Simulation summary

| formula | symmetry | system | method | remark | result |
|---|---|---|---|---|---|
| bare (100) face of TiN | - | surface Ti atom (bonded to 5 N, and to N of the adsorbate; level with the adsorbate-free surface's top heavy atom; one of 3 alike) beside the adsorbed product of the step ZrCp(NMe2)3 → Zr(C5H5)(NMe2)2* + NMe2*, coverage = 0.86/nm2 | RPBE ΔSCF on r2SCAN+rVV10 geometries | its lab check passed, but had no case like this; the program warned about the relaxation's electronic state; the product may have lower forms | core-level Ti 2p3/2 binding-energy shift (relative to the substrate's own line) 0.07 eV |
| (10-10)-oriented β-Si3N4 with 4.5 NH2 and 4.5 NH surface species per nm² | - | gain peak (mostly the antisymmetric deformation of CH3 bonded to Si) in the infrared difference spectrum (after less before, reacting groups only, field normal to the surface, 20 cm-1 line width) of the step N-H* + SiMe3(NMe2) → N-SiMe3* + HNMe2, slab model with a cell area of 1.3 nm² | r2SCAN+rVV10 | such values missed their lab check in r2SCAN+rVV10; the product may have lower forms | harmonic wavenumber 1464 cm-1 |
| amorphous 1:4:1 indium-gallium-zinc oxide | - | Zn atom (bonded to 5 O; to 4 O without the defect; 2.69 Å from the defect) at interstitial H (charge -1; as a hydroxyl; nearest metals Zn at 2.4 Å, Ga at 2.5 Å, In at 2.6 Å, Zn at 2.7 Å and Zn at 2.7 Å) | LAK on r2SCAN geometries | such values missed their lab check; a learned potential made the glass; it may ionize in a larger cell; metals trap two of the electrons, and in HSE06 such forms are almost never as stable as charge +1 | quadrupole coupling C_Q of ⁶⁷Zn -8.6 MHz |
| Hf0.5Zr0.5O2 in the tetragonal P42/nmc structure with La replacing 6.25% of the cations and Cl replacing 3.12% of the anions | - | stress-free, Hf15Zr15La2O62Cl2 SQS supercell, one configuration | DFT-PBEsol | the same calculation in r2SCAN+rVV10 missed its lab check; the tetragonal cell is distorted, and is tetragonal only on average | energy relative to the polar Pca21 phase 22.1 meV per formula unit |
| CHCCHCCF2 adsorbed on Al/Cu-terminated θ-CuAl2(101) | - | - | RPBE//rev-vdW-DF2 | the same calculation in rev-vdW-DF2 missed its lab check | adsorption energy (negative if bound) -1.79 eV; formation energy (against CH4(g), HF(g) and H2(g)) 9.91 eV |
| polar orthorhombic (Pca21) Hf0.5Zr0.5O2 with Ge on 3.12% of the cation sites and Ce on 3.12% of the cation sites | - | stress-free, one Hf15Zr15GeCeO64 SQS, homogeneous ferroelectric reversal, oxygen shifting across the cation planes via the Pbcm phase | r2SCAN+rVV10 | this method missed its lab check; real films switch at far lower fields | intrinsic coercive field from the path's steepest slope (forward) 14.9 MV/cm; intrinsic coercive field from the path's steepest slope (backward) 15.7 MV/cm |
| perovskite BaTiO3 with 1 Al_Ti and 1 Nb_Ti substitutions in 8 formula units | - | lowest-energy configuration found, zero stress, space group Cm, pseudocubic axes with a ≤ b ≤ c | DFT-PBEsol | not checked against measurements; includes local shifts around the defects | mean polar displacement of Ti along a 0.061 Å; mean polar displacement of Ti along b 0.061 Å; mean polar displacement of Ti along c 0.097 Å |
| Ti solute at the Σ9 (114)[1-10] STGB in bcc W | - | on W sites, solute coverage 2.35 atoms/nm² | DFT-r2SCAN | - | shortest Ti-W distance 2.71 Å; Bader charge of the Ti solute 1.39 e; expansion normal to the boundary, relative to the clean one 0.01 Å |
| fluorine-passivated α-Al2O3(0001) with 10.2 fluorine atoms per nm² | - | ligand transfer F* + SiCl(CH3)3 → Cl* + SiF(CH3)3, which hands Cl to a top Al atom (originally bonded to 2 O and 2 F), in-plane supercell area: 1.37 nm2 | HSE06-D3(BJ)//r2SCAN+rVV10 | not checked against measurements; the starting site has a lower form | energy of the most strongly bound state found (relative to the separated reactants) -1.38 eV; reaction energy (from the most strongly bound state found to the separated products) 1.16 eV |
| monoclinic ZrO2 | #14 | C_O–Al_Zr pair, charge 0, spin 1/2, on the O site with 3 Zr at a mean 2.09 Å, about C1 symmetry, nucleus: O with 4 Zr at 2.12 to 2.37 Å, 2.84 Å from the atom with the most spin | DFT-HSE06 | this charge is never the stable one | principal ¹⁷O hyperfine value (smallest in size) -6.85 MHz; principal ¹⁷O hyperfine value (middle in size) -7.05 MHz; principal ¹⁷O hyperfine value (largest in size) -14.6 MHz; core-polarization part of the isotropic ¹⁷O hyperfine coupling 1.71 MHz |
| clean Rh(111) single-crystal surface | - | ordered monolayer of the thiol C11H22S (R-SH → RS* + ½ H2, R = undec-10-enyl), 4.02 × 10¹⁴ molecules/cm², 1 per cell | BEEF-vdW on rev-vdW-DF2 geometries | not checked against measurements | reaction energy per molecule (from the uncoated surface and the gas, negative if favourable) -2.19 eV; work function of the uncoated surface 5.36 eV |
| clean amorphous InGaZnO4 surface | - | etch step CHF3(g) → CHF2 (on 1 O) + F (on 1 Ga), with the surface's O-Ga parted (CHF3 breaking its C-F bond), in-plane supercell area: 1.16 nm2 | r2SCAN+rVV10 | one patch of a glass that a learned potential made | zero-point correction to the activation barrier (from the adsorbed state) -0.06 eV; zero-point correction to the transition-state energy (relative to the separated reactants) -0.05 eV; zero-point correction to the adsorption energy before reaction 0.02 eV; zero-point correction to the reaction energy (from the separated reactants to the product) 0.01 eV |
| biaxially strained (+3.0%) clean Si(001)-(2×1) | - | reaction In (adatom) + Si (top layer) → In (top layer) + Si (adatom) (an adatom's exchange into the top layer), 2.51 nm² simulation cell | r2SCAN+rVV10 | a bare dimer is flat rather than buckled in some state; on this stretched face a flat dimer may be lower | zero-point correction to the reaction energy 0.00 eV |
| formation of SiCl3 and HBr from SiHCl3 and a free Br atom via gas-phase abstraction | - | - | ωB97M-V//ωB97X-D3(BJ) | - | reaction enthalpy at 298 K 30.1 kJ/mol; Gibbs energy of reaction at 100 °C and 1 bar 19.2 kJ/mol; Gibbs energy of reaction at 200 °C and 1 bar 16.2 kJ/mol; Gibbs energy of reaction at 300 °C and 1 bar 13.3 kJ/mol; Gibbs energy of reaction at 400 °C and 1 bar 10.5 kJ/mol |
| MgZn7Se8 | F-43m | K on Mg's site, an ordered alloy | DD-RSH-CAM | a charge may not be stable; this method missed its lab check on levels | zero phonon line (electron capture at charge 0) 2.22 eV; relaxation energy (electron capture at charge 0) 0.29 eV; mean phonon energy (electron capture at charge 0) 20 meV; classical barrier to nonradiative capture (electron capture at charge 0) 3.28 eV; emission peak if radiative (electron capture at charge 0) 1.94 eV; emission width at 300 K (electron capture at charge 0) 0.29 eV |
| rutile GeO2 | P42/mnm | Al on Ge's site next to Al on Ge's site, charge 0, spin 1, about Cs symmetry, nucleus: O with 1 Al at 1.98 Å and 2 Ge at 1.98 to 2.04 Å, 2.86 Å from the atom with the most spin | PBEsol on HSE06 geometries | not a gapped ground state in this method | isotropic ¹⁷O hyperfine coupling a -8.18 MHz; axial ¹⁷O hyperfine coupling b (A∥ = a + 2b) -29.9 MHz; quadrupole coupling eQVzz/h of ¹⁷O -1.82 MHz; net spin on the atom (in its Voronoi cell) 0.403 electrons |
| amorphous 1:3:6 indium-gallium-zinc oxide | - | Zn atom (neighbours O at 1.81, 1.89 and 2.01 Å; nearest metal Zn at 2.70 Å; 2.38 Å from the defect) at an O vacancy (charge +2; the missing O was bonded to 4 Zn; nearest metals Zn at 2.4 Å, Zn at 2.8 Å, Zn at 3.0 Å, Zn at 3.1 Å and Ga at 3.6 Å) | HSE06 on r2SCAN geometries | such values missed their lab check; a learned potential made the glass; includes a lasting rearrangement of the glass | quadrupole coupling C_Q of ⁶⁷Zn 53.0 MHz; field-gradient asymmetry η 0.77 |
| clean Ir(111) single-crystal surface | - | ordered monolayer of the alkyne C20H38 (R-C≡CH → RCC* + ½ H2, R = octadecyl), 5.24 × 10¹⁴ molecules/cm², 1 per cell | rev-vdW-DF2 | - | number of gauche bonds in the tails 0 per cell; mean number of bonds to the surface 4 per molecule; mean bond length from the molecule's C to the surface's Ir 2.08 Å |
| Ni1 Si1 | #62 | O_i defect, alternative low-energy O site with 3 Si neighbours, off-lattice Ni relaxation, 1.17 Å from the closest ideal Ni position | PBEsol on rescaled r2SCAN geometries | not checked against measurements | relative energy (above r2SCAN's most stable site, which has O next to 1 Si and 3 Ni; without zero-point energy) -0.10 eV |
| a-GaZnO (Ga:Zn = 5:1) | - | O vacancy with one H 2.3 Å away (charge 0; as H on metal; the missing O was bonded to 3 Ga; the metals nearest to the vacant site are Ga at 1.6 Å, Ga at 1.7 Å, Ga at 1.9 Å, Zn at 3.2 Å and Ga at 3.3 Å) | DFT-HSE06 | not checked against measurements; a learned potential made the glass | energy relative to the mean of the two neighbouring charge states (positive if this form is never stable) 0.93 eV |
| otherwise H-terminated Si(110) | - | reaction SnH4(g) → SnH3* + H* (dissociative adsorption) at two top atoms that face each other across a trough (bare Si and bare Si), 1.25 nm² simulation cell | r2SCAN+rVV10 | not checked against measurements | adsorption energy before reaction (negative if bound) -0.22 eV; reaction energy (from the separated reactants to the product) -2.70 eV |
| cubic Y2O3 | Ia-3 | Zr on Y's site next to a vacancy of O, in its lowest form at each charge | DFT-HSE06 | not checked against measurements | lowest principal value of the elastic dipole (positive if it expands the crystal) (charge +1, Fermi level at the valence band top) -6.9 eV; middle principal value of the elastic dipole (positive if it expands the crystal) (charge +1, Fermi level at the valence band top) -5.3 eV; highest principal value of the elastic dipole (positive if it expands the crystal) (charge +1, Fermi level at the valence band top) -3.5 eV |
| Co | #225 | Ti-Ti pair (Ti on Co's site), pair distance 4.98 Å, ideal-lattice site distance 4.97 Å, 1 host atom(s) neighbouring both, 108-site cell, FM-aligned moments | DFT-r2SCAN | this method missed its lab check on indium's pairs in Cu and Ag; r2SCAN overstates cobalt's moment | binding energy (positive if they attract) 0.041 eV |
| clean Mo(110) single-crystal surface | - | ordered monolayer of the phosphonic acid C7H9O3P (R-PO(OH)2 → RPO3H* + ½ H2, R = benzyl), 4.77 × 10¹⁴ molecules/cm², 2 per cell | optB88-vdW on rev-vdW-DF2 geometries | not checked against measurements; noisy by about 0.05 eV | work function of the uncoated surface 4.85 eV |